First-principles data

crystal & symmetry & theory & remark & mixing energy relative to La2PtCu3 and La2PtAg3 in the Pmm2 structure [meV per atom] \\
\hline
La4Pt2CuAg5 & No. 42 & PET-OMat-S (machine-learned potential) & doubtful: the cell and its end members may not have kept one structure & 16.88 \\